orthorhombic dimolybdenum carbide in Pbcn, #60, ζ-Fe<sub>2</sub>N type, a < c < b, tensile σ along [010] only, all other stress components zero by DFT (r2SCAN) (remark: past the first instability in r2SCAN) => min. Mo-C distance at max. stress (neighbors defined at zero strain) 2.02 angstrom, length of the longest original Mo–C bond at the stress maximum 2.27 angstrom